Calculated properties

Task: estimate the HSE06+D3(BJ) result for a freestanding sheet of Hf2TaSe3Te3 (space group #8) (2 layers).
Answer: WF 4.75 eV

Q: What does DFT-PBEsol give for a film, in (010) orientation, of Y7Pd2S2 (about 15 Å thick (on the ordered crystal's own axes))?
A: The WF is 3.74 eV.

Task: estimate the DFT-r2SCAN result for a film, in (11-20) orientation, of La3ZnN (about 11 Å thick (on the ordered crystal's own axes), with Lu for the outermost La).
Answer: WF 2.58 eV

Q: What does DFT (LDA) give for the (100) facet of ordered Sr0.5Ca0.5Si2 (space group #119) (10.8 Å film)?
A: The WF is 3.12 eV.

Task: estimate the DFT-r2SCAN result for the (10-11) facet of CaSn2Bi2 (space group #166) (11.6 Å film).
Answer: WF 4.31 eV

Task: estimate the DFT-PBEsol result for the (010) facet of alpha-tungsten diphosphide (4.7 Å film).
Answer: WF 4.97 eV

Q: What does GAM give for the (10-11) surface of RuCo6 (space group R-3) (8.3 Å film)?
A: The WF is 4.17 eV.

Q: What does DFT (LDA) give for a freestanding sheet of CaC12 (space group #191) (3 layers)?
A: The WF is 3.86 eV.

Q: What does DFT-r2SCAN give for the (110) facet of CuSnSb2 (space group #122) (10.9 Å film)?
A: The WF is 4.73 eV.

Task: estimate the DFT-r2SCAN result for the (101) surface of L10 VIr (space group P4/mmm) (8.7 Å film).
Answer: WF 4.52 eV

Q: What does DFT-HSE06 give for the (100) facet of BaSrGe3 (space group #63) (9.7 Å film)?
A: The WF is 3.07 eV.

Task: estimate the MS-PBEl result for the (11-20) facet of TiW6 (space group #148) (17.6 Å film).
Answer: WF 4.44 eV

Task: estimate the DFT-PBEsol result for the (11-20) surface of ZrIrAs (space group P-6m2) (4.3 Å film).
Answer: WF 4.44 eV

Task: estimate the DFT-HSE06 result for the (110) facet of Ag5Ga4 (space group #139) (21.0 Å film) (remark: doubtful: the cells may differ in a second way, such as a distortion that only some of them made, so their differences needn't come from the stated change).
Answer: WF 4.24 eV

Q: What does DFT-PBEsol give for the (101) facet of Ti2MoGa2 (space group #127) (12.1 Å film)?
A: The WF is 4.01 eV.

Task: estimate the DFT-PBEsol result for the (11-20) facet of TaNiGa (space group #187) (4.1 Å film).
Answer: WF 4.57 eV

Q: What does MGGAC give for the (100) facet of MnPdNiGa (space group #119) (9.5 Å film)?
A: The WF is 4.41 eV.

Task: estimate the r²SCAN+SOC result for the (10-10) surface of YCuZn (space group P-62m) (18.3 Å film).
Answer: WF 3.22 eV

Task: estimate the DFT-PBEsol result for the (100) facet of CuZn2Al (space group #59) (4.3 Å film) (remark: doubtful).
Answer: WF 4.49 eV

Q: What does DFT-HSE06 give for the (11-20) facet of Ta4ZnGaC2 (space group #187) (4.6 Å film)?
A: The WF is 3.75 eV.

Task: estimate the r²SCAN+SOC result for the (10-10) facet of Ir7Rh2 (space group #162) (8.1 Å film).
Answer: WF 4.84 eV

Q: What does HISS+SOC give for the (101) surface of Ir2AuSi2 (space group I4/mmm) (10.4 Å film)?
A: The WF is 4.72 eV.

Task: estimate the DFT-r2SCAN result for a (001) film of MgV5Ru6 (about 13 Å thick ({110} on the underlying cubic axes), with Ni for the outermost Ru) (remark: doubtful).
Answer: WF 4.25 eV

Q: What does DFT-r2SCAN give for a film, in (100) orientation, of YbAu2Si2 (about 11 Å thick, with Ni for the outermost Au)?
A: The WF is 4.11 eV.

Task: estimate the vdW-DF-cx result for the (110) facet of RuPt8 (space group #139) (11.7 Å film).
Answer: WF 5.60 eV

Task: estimate the optB88-vdW result for the (100) facet of Au4InSnSb2 (space group #139) (8.5 Å film).
Answer: WF 4.65 eV

Q: What does DFT-r2SCAN give for the (100) facet of PuOs2Si2 (space group #139) (4.1 Å film) (remark: doubtful)?
A: The WF is 4.36 eV.

Task: estimate the DFT-HSE06 result for a film, in (10-10) orientation, of chromium monogermanide (about 12 Å thick).
Answer: WF 4.48 eV

Q: What does DFT-HSE06 give for a (100) film of HfZrZn4 (about 8 Å thick ({11-20} on the underlying hexagonal axes), with Li for the outermost Zn) (remark: doubtful: this k-mesh is coarse for a metal)?
A: The WF is 4.02 eV.

Task: estimate the DFT-PBEsol result for the (010) facet of TiPdSi (space group #62) (7.5 Å film).
Answer: WF 4.52 eV

Task: estimate the DFT-PBEsol result for the (001) facet of Pd2Au (space group #15) (6.9 Å film).
Answer: WF 5.54 eV

Task: estimate the DFT-PBEsol result for the (110) surface of Pt3Cu (space group P4/mmm) (3.9 Å film).
Answer: WF 5.67 eV